DFT results

tetragonal zirconium chromium germanide ZrCrGe (space group No. 139) | BEEF-vdW (remark: not the ground state; doubtful) | electronic density of states near the Fermi level (within about 0.2 eV) 0.655 states/eV per atom